Calculated properties

compound  method  lattice constant a [Å]  ρ [g/cc]  average nearest-neighbor distance [Å]  average bond length from Zn to its 6 closest atoms [Å]  measured
rock-salt ZnO  PBEsol  4.274  6.922  2.137  2.137  a = 4.28 Å (rock-salt (NaCl), metastable, retained after pressure release, energy-dispersive X-ray diffraction), density 6.91 g/cm³ (rock salt)